{"compound": "Rh2PtIn", "space_group": "I4/mmm", "system": "(100) surface, d_slab = 6.0 Å", "method": "HSE", "electron work function [eV]": 4.87}
{"compound": "Ag3CuIn", "space_group": "Pnma", "method": "vdW-DF2", "DOS within ~0.4 eV of E_F [states/eV per atom]": 0.269}
{"compound": "TlKRb2I4", "space_group": "P2/m", "system": "neutral antisite K on the Rb sublattice (site 1 of 2), supercell size: 32 atoms, reference: pure elements", "method": "r2SCAN+D3(BJ)", "remark": "doubtful: it includes the strain energy of another functional's geometry", "E_form [eV]": 0.07}
{"compound": "HfPtS4", "space_group": "C2/m", "method": "PET-MAD-S 1.6+D3(BJ) (machine-learned potential)", "VRH shear modulus G [GPa]": 21.25, "E_VRH [GPa]": 53.35, "VRH Poisson's ratio": 0.256}
{"compound": "CoPt3Cu2", "space_group": "Pmm2", "system": "Co_{Pt}[0] (next to 4 Co, 1 Cu and 7 Pt), 36-site supercell, all Δμ = 0 relative to the elemental phases", "method": "PET-OMat-S (machine-learned potential)", "E_form [eV]": 0.15}
{"compound": "Zn6S5Te", "space_group": "C2", "system": "V_{Zn}[0] (site 2 of 3), 36-site supercell, all Δμ = 0 relative to the elemental phases", "method": "r2SCAN+D3(BJ)-ATM", "E_form [eV]": 4.13}
{"compound": "Co4Sb4Te3S", "space_group": "P1", "method": "MACE-MPA-0 (machine-learned potential)", "VRH shear modulus G [GPa]": 57.31, "E_VRH [GPa]": 145.1, "maximum zone-centre vibrational frequency of the computational cell [cm-1]": 267.3, "enthalpy of mixing ΔH_mix from the P21/c end members CoSbS and CoSbTe [meV/atom]": 43.54, "VRH Poisson's ratio": 0.266, "polycrystalline longitudinal sound velocity [km/s]": 4.799}
{"compound": "Rb2MoO2S2", "space_group": "C2/c", "system": "(001) surface, d_slab = 8.4 Å", "method": "GGA-PBEsol", "surface energy [J m⁻²]": 0.13}
{"compound": "rhombohedral perovskite LaAlO3", "system": "Na_{La}, 1 of 8 replaced", "method": "r²SCAN", "remark": "doubtful: it includes the strain energy of another functional's geometry", "ΔE_sub [eV]": 8.70}
{"compound": "Y2ZnIn", "space_group": "Fm-3m", "system": "H_{i}[0], supercell of 32 atoms", "method": "GGA-PBEsol", "DOS within ~0.4 eV of E_F [states/eV per atom]": 0.647}
{"compound": "Ag2HgSiS4", "space_group": "Pmn21", "system": "Sb substituting for Hg, 1 in 4", "method": "r2SCAN+D3(BJ)-ATM", "ΔE_sub [eV]": 1.17}
{"compound": "GeSiN2O", "space_group": "Cc", "system": "(010) surface, d_slab = 11.3 Å", "method": "LDA", "electron affinity χ [eV]": 4.35}
{"compound": "Ca5Ag", "space_group": "C2/m", "method": "r²SCAN", "a [angstrom]": 13.24, "unit cell dimension b [angstrom]": 3.831, "unit-cell parameter c [angstrom]": 9.523, "D_calc [g/cm³]": 2.296, "nearest-neighbor distance averaged over all atoms [angstrom]": 3.311, "conventional unit cell angle β [degrees]": 112.6}
{"compound": "MgCd3Se2Te2", "space_group": "P3m1", "system": "Te_{i}[0], 48-site supercell, all Δμ = 0 relative to the elemental phases", "method": "r²SCAN", "E_form [eV]": 1.38}
{"compound": "La3TiAlS7", "space_group": "P63", "method": "LDA", "DOS within ~0.4 eV of E_F [states/eV per atom]": 0.324, "spin polarization near the Fermi level [%]": 45.03, "maximum local spin moment [Bohr magnetons]": 1.235}
{"compound": "Ta2Ti3Pt3", "space_group": "Cmmm", "method": "r²SCAN", "average volume per atom [Å³/atom]": 16.1}
{"compound": "Hf2Se3Te", "space_group": "P2/m", "system": "Te_{Se}[0] (site 3 of 3), supercell of 24 atoms", "method": "HSE06+D3(BJ)", "computed E_LUMO − E_HOMO [eV]": 0.054}
{"compound": "NaGaTe2", "space_group": "I-42d", "method": "r²SCAN", "average volume per atom [Å³/atom]": 33.7}
{"compound": "Mn2Cl2BrI", "space_group": "Cm", "system": "V_{Cl}[0] (site 1 of 2), 24-site supercell, all Δμ = 0 relative to the elemental phases", "method": "MACE-MPA-0 (machine-learned potential)", "remark": "doubtful: it includes the strain energy of another functional's geometry", "E_form [eV]": 3.12}
{"compound": "CrIr5", "space_group": "P-62m", "system": "(10-10) surface, 16.2 Å film", "method": "r²SCAN", "remark": "doubtful: it includes the strain energy of another functional's geometry", "surface energy [J m⁻²]": 3.45}
{"compound": "Cu2CdSnTe4", "space_group": "Fmm2", "method": "GGA-PBEsol", "average volume per atom [Å³/atom]": 29.4}
{"compound": "In8P6AsSb", "space_group": "Pm", "system": "V_{P}[0] (site 2 of 6), 32-site supercell, all Δμ = 0 relative to the elemental phases", "method": "r²SCAN", "E_form [eV]": 2.28}
{"compound": "SrCa2Zn9", "space_group": "R-3m", "method": "WC", "remark": "doubtful: it includes the strain energy of another functional's geometry", "enthalpy of formation [eV/atom]": -0.25}
{"compound": "Sc2PdAg", "space_group": "P4/mmm", "system": "(110) surface, d_slab = 7.0 Å", "method": "LDA", "remark": "doubtful: it includes the strain energy of another functional's geometry", "surface energy [J m⁻²]": 1.35}